1. Sr$_2$SnSe$_4$ [Ama2, No. 40], Bi atom occupying a Se lattice site (4-fold site), 1 in 16: r²SCAN a 10.44 Å, unit-cell edge length b 10.91 Å, c-axis lattice parameter 7.728 Å, mean distance between the dopant and the closest atom 2.904 Å, change in average atomic volume 1.653 %